Simulation summary

According to ΔSCF with r2SCAN, hBN with C on B(0,0) N(-1,-2) has a triplet energy ET of 1.86 eV.